Computed values

RbK₃I₄ [Cmmm, #65], in the RbTl₃I₄ lattice | PBEsol | elastic-constant Debye temperature TD: 129.2 K
Y₅Ti₃N₈ [I4/mmm, #139], C2/m configuration, 58% heteroatomic pairs | SevenNet-0 (machine-learned potential) | elastic-constant Debye temperature TD: 579.4 K